| Compound | Case | Functional | Least positive zinc partial atomic charge (Hirshfeld) [e] | Hirshfeld charge of the most positive zinc atom [e] | Least positive fluorine partial atomic charge (Hirshfeld) [e] | Hirshfeld charge of the most positive fluorine atom [e] | Minimum Hirshfeld spin population on any Zn atom | Highest Hirshfeld spin population among the zinc atoms |
|---|---|---|---|---|---|---|---|---|
| gaseous [(ZnF2)2]⁺ | doublet, rearranged, cation of: zinc difluoride dimer | ωB97X-D3(BJ) | 0.85 | 0.90 | -0.29 | -0.11 | -0.01 | 0.00 |